DFT results

| Compound | Symmetry | Case | Functional | Remark | Result |
|---|---|---|---|---|---|
| Ag3ZnIn2 | P4/mmm | same cell size and shape as Mg3ZnIn2 | GGA-PBEsol | - | ρ × λ parallel to the c axis 10.66 10⁻¹⁶ Ω m² |
| CsRbCdMg2O4 | Cm | - | mTASK | doubtful | direction-averaged hole mass m_h (harmonic mean) 2.360 m0 |
| Hg2Ag3 | C2/m | - | DFT-LDA | - | DOS within ~0.2 eV of E_F 0.246 states/eV per atom |
| Zr2Al | I4/mcm | - | PET-OMat-S (machine-learned potential) | - | cell volume per atom 21.0 Å3/atom |